Sn$_8$HfPb$_7$Te$_{16}$ [No. 12], (100) slab; r2SCAN+rVV10; surface energy per unit area 0.4 J m⁻²